Calculated properties

compound  space group  method  result
MgTa2O5  Cmcm  DFT-r2SCAN  mass density 7.74 g/cc; signed distance to the hull of all other phases (positive above) 209 meV atom⁻¹; cohesion energy 6.75 eV per atom
cobalt rhodium oxide (CoRh3O6)  #160  r2SCAN+U  mass density 7.01 g/cc; signed distance to the hull of all other phases (positive above) 16 meV atom⁻¹; Fermi-level density of states 0.15 per eV per atom